First-principles data

Task: estimate the r²SCAN result for trigonal In$_2$Ga$_4$AsPSb$_4$ (P3m1, No. 156) (SL with (m, n) = (1, 1)) (remark: doubtful: the gap is so narrow that the bands may be inverted).
Answer: hole effective mass m$_h$* harmonically averaged over directions 0.068 m₀

Q: What does GGA-PBEsol give for rhombohedral lithium tantalum niobium oxide (Li$_2$TaNbO$_6$) (R3, No. 146) (SL with (m, n) = (1, 1))?
A: The hole effective mass m$_h$* harmonically averaged over directions is 2.115 m₀.

Task: estimate the GGA-PBEsol result for rhombohedral LiSbS$_3$ (R3c, No. 161).
Answer: hole effective mass m$_h$* harmonically averaged over directions 0.775 m₀

Q: What does GGA-PBEsol give for Mg3SbAs (P2/c) (2 + 2 superlattice)?
A: The hole effective mass m$_h$* harmonically averaged over directions is 0.165 m₀.